Calculated properties

W3MoO12 (space group P4), -2% biaxial strain in the (001) plane; PBE; energy relative to the unstrained cell 4.638 meV/atom; mean in-plane stress, positive in tension -2.822 GPa
KBaTi2O6 (space group P4/mmm), +2.4% biaxial strain in the (001) plane; SevenNet-0 (machine-learned potential); energy relative to the unstrained cell 11.36 meV/atom; mean in-plane stress, positive in tension 5.870 GPa
Pt3Ti3Ge2Si (space group P3m1, no. 156), -0.5% biaxial strain in the (0001) plane; PBE; energy relative to the unstrained cell 0.800 meV/atom; mean in-plane stress, positive in tension -1.468 GPa
Pb3S2Se (space group I4/mmm, no. 139), +1% biaxial strain in the (001) plane; PBEsol; energy relative to the unstrained cell 2.397 meV/atom; mean in-plane stress, positive in tension 1.457 GPa
vacancy-ordered double perovskite SnRb2Br6, +1.5% biaxial strain in the (110) plane; PET-OMat-S+D3(BJ) (machine-learned potential); energy relative to the unstrained cell 1.243 meV/atom; mean in-plane stress, positive in tension 0.373 GPa
GeSi3O8 (space group C2), +4.5% biaxial strain in the (001) plane, other dimensions held; rigid-ion Morse (force field); energy relative to the unstrained cell 7.639 meV/atom; mean in-plane stress, positive in tension 1.710 GPa
SnPdAg2 (space group Pm, no. 6), -3% uniaxial strain along [001]; MACE-MPA-0 (machine-learned potential); energy relative to the unstrained cell 4.424 meV/atom; uniaxial stress, positive in tension -2.783 GPa
HT-CoLiO2, -1% biaxial strain in the (11-20) plane; PBEsol; energy relative to the unstrained cell 1.882 meV/atom; mean in-plane stress, positive in tension -3.372 GPa